r2SCAN ΔSCF predicts that a Hf atom (bonded to 5 O at 2.03 to 2.12 Å and 2 Pt at 2.95 to 3.15 Å; 4.2 Å from the defect's centre; 2.7 Å into the amorphous HfO2 from the electrode's outer plane) at H on O's site (1.9 Å into the amorphous HfO2 from the electrode's outer plane) in a stack of Pt(111)/a-HfO$_2$/Pt(111) (remark: atoms' shifts narrowly missed their lab check; one small model of the interface; the stack has a lower, rebuilt form; includes a wider rearrangement of the stack; atoms move off their sites; the shift's zero is unsure by a few tenths of an eV; the frozen core made Hf's shifts 21% too large in test molecules) has a ΔE$_B$(Hf 4f) relative to the mean E$_B$ 3 to 5.5 Å from the metal in amorphous HfO$_2$ without the defect of -0.36 eV.
r2SCAN ΔSCF on HSE06 geometries gives a Hf atom (bonded to 8 O at 2.09 to 2.75 Å; 1.8 Å from the defect's centre; 1.2 Å into the amorphous HfO2 from the interface) at an O vacancy (charge +2; 1.9 Å into the amorphous HfO2 from the interface) in a stack of amorphous HfO2 on amorphous InGaZnO4 (remark: atoms' shifts narrowly missed their lab check; one small model of the interface; includes a wider rearrangement of the stack; atoms move off their sites; the defect has rebonded away from its first site; the frozen core made Hf's shifts 21% too large in test molecules) a Hf 4f XPS peak shift toward higher binding energy from the average position inside the amorphous HfO$_2$ before the defect is introduced of 0.43 eV.
PBEsol ΔSCF on HSE06 geometries predicts that a Hf atom (bonded to 6 O at 2.05 to 2.26 Å; 2.6 Å from the defect's centre; 3.4 Å into the amorphous HfO2 from the interface) at an O vacancy (charge 0; 5.1 Å into the amorphous HfO2 from the interface) in a stack of amorphous Al$_2$O$_3$ with an amorphous HfO$_2$ overlayer (remark: atoms' shifts narrowly missed their lab check; one small model of the interface; the frozen core made Hf's shifts 21% too large in test molecules) has a Hf 4f XPS peak shift toward higher binding energy from the average position inside the amorphous HfO$_2$ before the defect is introduced of -0.35 eV, a Hf 4f initial-state shift with respect to the average binding energy in the interior of the amorphous HfO$_2$ without the defect of 0.03 eV and a core-hole screening part of the hafnium 4f XPS peak shift from the mean position inside the defect-free amorphous HfO$_2$ layer of -0.38 eV.
PBEsol ΔSCF on r2SCAN geometries predicts that a Si–Hf defect pair (Si$_\text{Al}$–Hf$_\text{Al}$) in α-Al$_2$O$_3$ (space group R-3c, #167) (charge 0, atom: Hf with 6 O at 2.02 to 2.17 Å and 1 Si at 2.52 Å, part of the defect) (remark: such values missed their lab check, which had only other elements; the frozen core may make Hf's shifts 10 to 20% too large) has a Hf 4f core-level binding energy shift relative to substitutional Hf on the Al site in charge state +1 of -2.11 eV.
PBEsol ΔSCF on HSE06+D3(BJ) geometries gives a Hf atom (bonded to 6 O at 2.01 to 2.18 Å; 2.2 Å from the defect's centre; 6.0 Å into the amorphous HfO2 from the interface) at an O vacancy (charge +2; 6.4 Å into the amorphous HfO2 from the interface) in a stack of amorphous HfO2 on monolayer WSe2 (remark: atoms' shifts narrowly missed their lab check; one small model of the interface; includes a wider rearrangement of the stack; an unsure alignment; atoms move off their sites; the defect has rebonded away from its first site; the frozen core made Hf's shifts 21% too large in test molecules) a Hf 4f XPS peak shift toward higher binding energy from the average position inside the amorphous HfO$_2$ before the defect is introduced of 0.16 eV, a Hf 4f initial-state shift with respect to the average binding energy in the interior of the amorphous HfO$_2$ without the defect of 0.15 eV and a core-hole screening part of the hafnium 4f XPS peak shift from the mean position inside the defect-free amorphous HfO$_2$ layer of 0.01 eV.
r2SCAN ΔSCF on HSE06 geometries gives a Hf atom (bonded to 7 O at 2.04 to 2.29 Å; bonded to the added O; 3.1 Å into the amorphous HfO2 from the interface) at interstitial O (charge -2; 1.1 Å into the amorphous HfO2 from the interface) in a stack of amorphous SiO$_2$ with an amorphous HfO$_2$ overlayer (remark: atoms' shifts narrowly missed their lab check; one small model of the interface; the frozen core made Hf's shifts 21% too large in test molecules) a Hf 4f XPS peak shift toward higher binding energy from the average position inside the amorphous HfO$_2$ before the defect is introduced of -0.19 eV.
PBEsol ΔSCF on HSE06 geometries gives a Hf atom (bonded to 1 N at 2.05 Å and 6 O at 2.05 to 2.51 Å; 0.3 Å into the amorphous SiO2 from the SiO2/HfO2 interface nearest the channel's lower face) in a stack of HfO$_2$/SiO$_2$:N/Si(001) (remark: atoms' shifts narrowly missed their lab check; one small model of the interface; a final state kept from drawing electrons into an empty level; the frozen core made Hf's shifts 21% too large in test molecules; includes this model's interface dipole) a ΔE$_B$(Hf 4f) referenced to the average line position inside the a-HfO$_2$ layer of 0.34 eV, a Hf 4f BE shift due to initial-state effects, relative to the average BE inside the a-HfO$_2$ layer of 0.28 eV and a final-state part of the Hf 4f CLS (vs. a-HfO$_2$ interior mean) of 0.06 eV.
r2SCAN ΔSCF on HSE06 geometries gives a Hf atom (bonded to 6 O at 1.96 to 2.62 Å; 4.6 Å from the defect's centre; 1.7 Å into the amorphous Hf0.5Zr0.5O2 from the interface) at interstitial H (charge +1; 1.7 Å into the amorphous SiO2 from the interface) in a stack of amorphous SiO$_2$ with an amorphous Hf$_{0.5}$Zr$_{0.5}$O$_2$ overlayer (remark: atoms' shifts narrowly missed their lab check; one small model of the interface; the frozen core made Hf's shifts 21% too large in test molecules) a Hf 4f XPS peak shift toward higher binding energy from the average position inside the amorphous Hf$_{0.5}$Zr$_{0.5}$O$_2$ before the defect is introduced of 0.35 eV.
HSE06 ΔSCF on r2SCAN geometries gives a Ti–C defect pair (Ti$_\text{Hf}$–C$_\text{O}$) in baddeleyite-type HfO$_2$ (charge -2, on the O site with 4 Hf at 2.14 to 2.25 Å, atom: Hf with 6 O at 2.06 to 2.27 Å and 1 C at 2.17 Å, 2.2 Å from the defect) (remark: such values missed their lab check, which had only other elements; the frozen core may make Hf's shifts 10 to 20% too large) a ΔE$_B$(Hf 4f) relative to the perfect crystal of -1.27 eV.
PBEsol ΔSCF on HSE06 geometries gives a Hf atom (bonded to 7 O at 2.07 to 2.30 Å; 4.0 Å into the amorphous HfO2 from the SiO2/HfO2 interface nearest the channel's upper face) in a stack of HfO2/SiO2 on Si0.5Ge0.5(001) strained to Si (remark: atoms' shifts narrowly missed their lab check; one small model of the interface; the alloy is an ordered stand-in; a final state kept from drawing electrons into an empty level; the frozen core made Hf's shifts 21% too large in test molecules) a ΔE$_B$(Hf 4f) referenced to the average line position inside the a-HfO$_2$ layer of 0.07 eV, a Hf 4f BE shift due to initial-state effects, relative to the average BE inside the a-HfO$_2$ layer of 0.07 eV and a final-state part of the Hf 4f CLS (vs. a-HfO$_2$ interior mean) of 0.00 eV.